VPt2Al in Fm-3m, on the lattice of VNi2Al; rSCAN; DOS within ~0.2 eV of EF 0.685 states/eV per atom; Fermi-surface average of vF 4.044 10⁵ m/s; spin polarization ratio near the Fermi energy 32.85 %; largest local spin magnetic moment μ_spin 1.806 Bohr magnetons
Ni2As in Fm-3m, cubic; PBEsol; DOS within ~0.2 eV of EF 0.864 states/eV per atom; Fermi-surface average of vF 4.353 10⁵ m/s; Hill-averaged shear modulus GH 29.83 GPa; E_Hill 84.61 GPa; C11 184.0 GPa; C12 166.5 GPa
Ag4Sn in C2/m; SCAN; DOS within ~0.2 eV of EF 0.254 states/eV per atom
MoAl2 in Cmmm, orthorhombic, keeping the TaAl2 lattice; HSE06; DOS within ~0.2 eV of EF 0.573 states/eV per atom
MoV2 in Fd-3m; HSE06; DOS within ~0.2 eV of EF 0.379 states/eV per atom
Ti2CN in Pmma, orthorhombic; rMS-RPBEl; DOS within ~0.2 eV of EF 0.413 states/eV per atom
TaWRu4Ir2 in C2/m, monoclinic; MS-PBEl; DOS within ~0.2 eV of EF 0.763 states/eV per atom
TaNb2Ru in F-43m, cubic, keeping the TaV2Ru lattice; optB88-vdW; DOS within ~0.2 eV of EF 0.516 states/eV per atom; Fermi-surface average of vF 5.654 10⁵ m/s
Cu2CdPbTe4 in I-42m, tetragonal; PBEsol; DOS within ~0.2 eV of EF 0.264 states/eV per atom; Hill-averaged shear modulus GH 15.80 GPa; E_Hill 42.70 GPa; C11 60.90 GPa; C12 41.41 GPa; C13 41.24 GPa
LuHCl in R-3m; BEEF-vdW; DOS within ~0.2 eV of EF 0.140 states/eV per atom
AuCu4 in I4/m; PBEsol; DOS within ~0.2 eV of EF 0.297 states/eV per atom; Hill-averaged shear modulus GH 48.46 GPa; E_Hill 132.8 GPa; C11 224.4 GPa; C12 131.6 GPa; C13 154.1 GPa
B2 PdCu in Pm-3m, cubic, pressure: 16 GPa; r2SCAN; DOS within ~0.2 eV of EF 0.774 states/eV per atom; Fermi-surface average of vF 3.652 10⁵ m/s
hcp hafnium metal in P63/mmc, hexagonal, (10-10) biaxial strain, ε = +0.5%; r2SCAN; DOS within ~0.2 eV of EF 0.674 states/eV per atom; Fermi-surface average of vF 4.555 10⁵ m/s; polarization-averaged intraband plasma energy 4.248 eV; bulk resistivity × MFP, directional mean 14.19 10⁻¹⁶ Ω m²; strain-induced change in total energy 0.788 meV per atom; avg. in-plane stress (+ = tension) 1.013 GPa
Ga3BN2P2 in P3m1, trigonal; TM; DOS within ~0.2 eV of EF 0.058 states/eV per atom
Cs3AgTe in P63/m; r2SCAN (remark: doubtful); DOS within ~0.2 eV of EF 0.330 states/eV per atom
D0a NbNi3, (010) biaxial strain, ε = -1.6%; r2SCAN+SOC; DOS within ~0.2 eV of EF 0.634 states/eV per atom; strain-induced change in total energy 8.458 meV per atom; avg. in-plane stress (+ = tension) -6.948 GPa